- NaBa4CuC2O10 (I-42m, no. 121), at 12 GPa: r²SCAN lowest optical-branch frequency at the BZ center (negative for an imaginary mode) 27.02 1/cm, mean electronic dielectric constant ε_∞ 3.675, direction-averaged n(0) 1.917, n_e − n_o -0.054
- Sr7CaP4 (R3m): HSE06+D3(BJ) atomic volume 38.9 A^3/atom